DFT results

- Au5Ag4In3 in Cm, neutral In vacancy (next to 3 Ag, 5 Au and 4 In), 36-atom cell, from the pure elements: HSE (remark: doubtful: it includes the strain energy of another functional's geometry) defect formation energy 0.69 eV
- SrCu2Se2 in P-3m1, trigonal: GGA-PBEsol volume 20.3 Å³/atom